| Formula | Symmetry | System | Theory | Remark | Result |
|---|---|---|---|---|---|
| Si(111) with a monolayer of H (one on each outermost Si atom) | - | etch step (*Si)2Si(OH)2 + H2O(g) → (*Si)Si(OH)3 + *SiH (H2O breaking the Si-Si back bond; once the site has reacted with 1 H2O), 1.15 nm² surface cell | r²SCAN+rVV10 | - | Si-O distance at the transition state (a bond that the reaction forms) 1.81 Å; Si-H distance at the transition state (a bond that the reaction forms) 2.12 Å; scissile O–H bond length in the transition structure 1.03 Å; TS bond distance of the Si–Si bond cleaved in the reaction 3.21 Å |
| rutile TiO₂ supercell (8 formula units) with 1 Lu substituting for Ti and 1 F for O | - | stress-free Imm2 phase, lowest-energy configuration sampled, parent rutile axes ordered a ≤ b | DFT-PBEsol | the same calculation in PBEsol on the r2SCAN+rVV10 structure missed its lab check | a-axis high-frequency permittivity ε∞ 6.31; b-axis optical permittivity 6.31; high-frequency dielectric constant along c 7.26 |
| the reaction CH3NCH2* → CH3NCH* + H* on Ru/Si-terminated CsCl-type RuSi(110) | - | - | rev-vdW-DF2 | - | breaking C-H bond distance at the TS 1.53 Å; magnitude of the imaginary vibrational wavenumber at the saddle point, slab kept rigid 653 1/cm; net atomic Bader charges summed over the adsorbate in the transition state -0.27 e; ZPE correction to the forward barrier -0.15 eV |
| tetragonal P42/nmc phase of Hf₀.₅Zr₀.₅O₂ with Al (6.25% of cation sites) and Y (6.25% of cation sites), charge-balanced by vacancies on 3.12% of the O sublattice | - | σ = 0, single SQS configuration, Hf₁₄Zr₁₄Al₂Y₂O₆₂ | DFT-HSE06 | not checked against measurements; the tetragonal cell is distorted, and is tetragonal only on average | calculated E_gap (counting any defect levels) 5.65 eV |
| bare (101) surface of anatase TiO₂ | - | etch step SOCl2(g) → Cl (on 1 Ti) + SOCl (on 1 O and 1 Ti) (SOCl2 breaking its S-Cl bond), 1.16 nm² surface cell | RPBE//r²SCAN+rVV10 | not checked against measurements | E_ads = E(surface + reactant) − E(surface) − E(reactant) 0.08 eV; relative energy of the product (separated reactants = 0) -0.06 eV |
| the gas-phase reaction MoOF4 + HOSiH2OSiH2OH → MoO(OSiH2OSiH2OH)F3 + HF | - | path: proton relay through the neighboring OH; second reactant: a molecular model of a pair of neighbouring silanols; surface modeled: silica | transition-state theory with Eckart tunneling on r²SCAN-D4//ωB97X-D3(BJ) | not checked against measurements; the direct proton transfer may be lower; overstated, as the saddle lies below the reactants | log10 of the high-pressure-limit rate constant (cm³ molecule⁻¹ s⁻¹) at 100 °C -14.8; log10 of the high-pressure-limit rate constant (cm³ molecule⁻¹ s⁻¹) at 200 °C -15.2; log10 of the high-pressure-limit rate constant (cm³ molecule⁻¹ s⁻¹) at 300 °C -15.4; log10 of the high-pressure-limit rate constant (cm³ molecule⁻¹ s⁻¹) at 400 °C -15.5 |
| the fcc Cu(111) / 6 atomic planes of rock-salt TiN(001) / fcc Cu(111) junction | - | listed from the bottom up, matched at 5:3:5 surface cells, strained by up to 2.3%, each crystal's close-packed rows turned from the last one's by 14° then 14°, the two leads aligned | LAK + Landauer transport | the same calculation in r2SCAN missed its lab check on sharp joins of pure metals; an idealized interface | specific resistance 2.36 fΩ m²; mean electron reflection probability 72.5 %; specific Landauer conductance (per unit area) 0.3070 ×10¹⁵ S/m² |
| first transition state in the aqueous oxidation of the Si-Si bond of SiF-Si at a corner of a ten-atom cage cut from silicon and capped with H, as on a (111) face (a cluster model of silicon) by HO2⁻ | - | 3 further explicit waters, etchant at 1 mol/L, multistep oxidation; at this point: Si-O forms and H transfer | B3LYP-D4/C-PCM | - | silicon–silicon separation along the bond to the leaving group 2.347 Å; magnitude of the imaginary wavenumber 424 1/cm; silicon–oxygen separation along the forming bond 2.306 Å; forming bond–leaving group bond angle 86 degrees |
| gaseous GaMe(hfac)⁻ | - | triplet, anion of: (hexafluoroacetylacetonato)(methyl)gallium | PBE0-D3(BJ)//ωB97X-D3(BJ) | the singlet is spin-contaminated, so the true gap is probably about twice this; a ground state's spin is unsure | electronic energy of the singlet state with respect to the triplet state 0.03 eV |
| amorphous Ga2O3 | - | O atom (of a hydroxyl; neighbours Ga at 1.84 Å (which has 4 O), Ga at 1.94 Å (3 O); H at 1.044 Å; 1.04 Å from the defect) at interstitial H (charge -1; as a hydroxyl; nearest metals Ga at 2.5 Å, Ga at 2.6 Å, Ga at 2.6 Å, Ga at 2.7 Å and Ga at 3.0 Å) | LAK ΔSCF on r²SCAN geometries | a learned potential made the glass; metals trap two of the electrons, and in HSE06 such forms are almost never as stable as charge +1; without the cell's charged background, about 0.2 eV higher per unit of positive charge | oxygen 1s core-level binding energy minus its mean value in the film without defects 0.40 eV |
| gaseous SiClBr | - | name: bromochlorosilylene | CCSD(T)//ωB97X-D3(BJ) | not checked against measurements | vertical electron affinity 1.04 eV; adiabatic EA 1.32 eV; first VDE of the corresponding monoanion 1.53 eV |
| [MoO₃Cl]⁻ anion in water | - | tetrahedral, spin multiplicity 1 | ωB97M-V/SMD//B3LYP-D4 with 12 explicit outer waters | - | combined IAO charge of all outer-sphere H2O molecules -0.28 e |
| *Mo(OH)N + *H → *MoN + *H₂O over Mo/N-terminated β-phase Mo₂N(001) | - | - | optB88-vdW//rev-vdW-DF2 | the same calculation in rev-vdW-DF2 missed its lab check; the program warned about an electronic state; the saddle is only one stage's, and another may be higher; DFT didn't follow the whole path | activation energy relative to the separately adsorbed reactants 2.21 eV |
| gas-phase reaction GaMe3(OMe2) → GaMe3 + Me2O | - | - | a collision-limit estimate on PBE0-D3(BJ) | not checked against measurements | log10 of the upper-bound first-order rate constant (s⁻¹) in the high-pressure limit at 200 °C 12.7 |
| layered hexagonal (held flat) AlN with Sc on 25% of the cation sites | - | clamped to the wurtzite phase's (0001) plane at +2% biaxial strain, one quasi-random Al36Sc12N48 cell | DFT-r2SCAN | not checked against measurements | energy referenced to the wurtzite film 165.6 meV per formula unit |
| surface reaction CH₃CH* + O* ⟶ CH₂CH* + OH* on the Mo(111) slab | - | - | r²SCAN+rVV10//rev-vdW-DF2 | not checked against measurements | ΔrE for separately adsorbed species 0.09 eV |
| amorphous In-Ga oxide (In:Ga = 1:2) | - | O atom (bonded to 2 In and 2 Ga; 3.91 Å from the defect) at an O vacancy holding one H (charge +1; as H on metal; the missing O was bonded to 1 In and 2 Ga; nearest metals Ga at 1.9 Å, Ga at 2.0 Å, In at 2.3 Å, In at 3.3 Å and Ga at 3.5 Å) | LAK on r²SCAN geometries | such values missed their lab check; a learned potential made the glass | oxygen-17 quadrupolar coupling C_Q 3.22 MHz |
| CH₃N(CH₃)CH₂C(CH₃)O* dissociation to CH₃CCH₂N(CH₃)CH₃* + O* on the NiAl(110) surface exposing both Al and Ni | - | - | RPBE//rev-vdW-DF2 | the reactant is unbound in this method, so this means little | transition-state energy relative to the adsorbed reactant 0.55 eV |
| BN (boron nitride) | P6₃/mmc | layered hexagonal structure, in tension along [0001], other stresses relaxed | r²SCAN+rVV10 | - | tensile modulus at low strain 37 GPa |
| Si₂N₂O (disilicon dinitride oxide) | Cmc2₁ | C(N)–V(O) pair, charge +2, spin 1/2, about C1 symmetry, nucleus: O with 2 Si at 1.62 Å, 2.81 Å from the atom with the most spin | DFT-HSE06 | - | principal component of A(¹⁷O) with the smallest absolute value -1.90 MHz; principal component of A(¹⁷O) with the second-largest magnitude -1.95 MHz; ¹⁷O principal hyperfine coupling constant (largest in magnitude) -12.4 MHz; core correction A1c to the ¹⁷O Fermi-contact hyperfine coupling 2.61 MHz |
| MgO(100) (clean surface) | - | C atom (in CHO2; bonded to H and 2 O) of reacted HCOOH (split into CHO2 (on Mg) and H (on O)), adsorbate coverage of 0.71 per nm² | r²SCAN on r²SCAN+rVV10 geometries | other products may be lower | Bader atomic charge q(C) in the electronic ground state 1.69 e |
| gaseous WOI2 | - | 10 Pa in 100 Pa of N2 | unimolecular rate theory on r²SCAN-D4//PBE0-D3(BJ) | the same calculation in ωB97M-V missed its lab check on main-group rates | log10 of an upper bound on the total one-step unimolecular decomposition rate in s⁻¹ at 100 °C -31.2; log10 of an upper bound on the total one-step unimolecular decomposition rate in s⁻¹ at 200 °C -22.0; log10 of an upper bound on the total one-step unimolecular decomposition rate in s⁻¹ at 300 °C -16.2; log10 of an upper bound on the total one-step unimolecular decomposition rate in s⁻¹ at 400 °C -12.1 |
| gaseous ZrCp2⁺ | - | doublet, cation of: bis(cyclopentadienyl)zirconium | ωB97X-D3(BJ) | - | minimum center–ligand bond length r(Zr–C) 2.410 Å; center-to-ligand d_max(Zr–C) 2.475 Å; ∠Cp–Zr–Cp 139 degrees |
| bare Ru(0001) vs. a-SiO₂ (4.1 OH/nm²) | - | initial uptake of (1-ethyl-1,4-cyclohexadiene)(ethylbenzene)ruthenium after the inhibitor trimethoxy(propyl)silane (100 Pa; a layer with a one-molecule gap in each cell wherever it stays), partial pressure of the precursor: 10 Pa | transition-state theory on r²SCAN+rVV10 (no better than guessing on published processes) | this method missed its lab check on sticking probabilities; first steps on ideal surfaces, not a film's selectivity; one patch of a glass that a learned potential made; the limits are for a further step that takes 1 s or no time; the reference surface relaxed to a lower form; the slab has a lower form; this approach missed its lab check on selectivity; uptake on Ru(0001) may be too high; uptake on SiO2 is rough | lower limit of log10 of the uptake-rate ratio Ru(0001)/SiO₂ at 150 °C 0.0; lower limit of log10 of the uptake-rate ratio Ru(0001)/SiO₂ at 250 °C 0.2; lower limit of log10 of the uptake-rate ratio Ru(0001)/SiO₂ at 350 °C 0.9; upper bound for the uptake rate on Ru(0001) relative to that on SiO₂, as log10, at 150 °C 4.4; upper bound for the uptake rate on Ru(0001) relative to that on SiO₂, as log10, at 250 °C 7.4; upper bound for the uptake rate on Ru(0001) relative to that on SiO₂, as log10, at 350 °C 8.5 |